RbHSe [P4/nmm], start: HSE06
functional: GW (G0W0 from HSE06)
calculated band gap E_g: 4.91 eV